Simulation summary

BiInS3 in Pnma, orthorhombic, Sn at the Bi position (Sn_Bi)
functional: r2SCAN+rVV10 with HSE06 band edges
remark: further charges may be stable
E_ZPL (electron capture, initial charge 0): 1.16 eV
Franck-Condon shift dFC for capture of an electron by a center of charge 0: 0.42 eV
mean phonon energy of the q → q − 1 electron-capture transition with q = 0: 27 meV
lower limit on the Huang–Rhys factor for electron capture by a center of charge 0: 15.2
classical energy barrier to non-radiative electron capture by the defect in charge state 0: 0.33 eV
peak photon energy emitted if electron capture by the 0 charge state is radiative: 0.74 eV

Mg6ZrO8 in Fm-3m, cubic, Nb at the Zr position (Nb_Zr)
functional: r2SCAN with HSE06 band edges
remark: The perfect crystal gains by a distortion that a defect or a carrier set off in another calculation, so it is probably unstable at 0 K, and these numbers are for the undistorted form
unpaired electron number in the q = +1 state: 0.00
unpaired electron number in the q = 0 state: 1
unpaired electron number in the q = -1 state: 2

skutterudite BaRu4Sb12(110) slab, terminated by 2 Sb, with Ru2Sb2 beneath and, on the other side, Sb-terminated, with 2 Sb beneath
functional: r2SCAN
surface energy γ̄ (mean of top and bottom surfaces): 0.98 J m-2
mean tensile surface stress averaged over in-plane directions: 0.0 N/m

LaCrOS2 in Pnma, orthorhombic, La vacancy diffusion, ion charge: 3, path: the easiest
functional: r2SCAN on a learned potential's paths
barrier height for migration: 1.29 eV

rock-salt MgO in Fm-3m, cubic, Co interstitial migration, q=0, unpaired electrons: 1
functional: r2SCAN
migration barrier for 3D percolation: 0.10 eV

ZnSnSb2 in I-42d, tetragonal, Sb-on-Sn antisite defect (Sb_Sn)
functional: r2SCAN+rVV10 with HSE06 band edges
unpaired electron number in the q = +1 state: 0.00
unpaired electron number in the q = 0 state: 1

beta-Ca2SiO4 in P21/c, Si vacancy
functional: r2SCAN with HSE06 band edges
remark: further charges may be stable
E_ZPL (electron capture, initial charge -3): 3.39 eV
Franck-Condon shift dFC for capture of an electron by a center of charge -3: 1.50 eV
mean phonon energy of the q → q − 1 electron-capture transition with q = -3: 53 meV
lower limit on the Huang–Rhys factor for electron capture by a center of charge -3: 28.1
classical energy barrier to non-radiative electron capture by the defect in charge state -3: 0.60 eV
peak photon energy emitted if electron capture by the -3 charge state is radiative: 1.89 eV

Zn0.375Mg0.625GeAs2 in I-42d, random alloy
functional: r2SCAN
mean atomic volume: 23.9 Å3/atom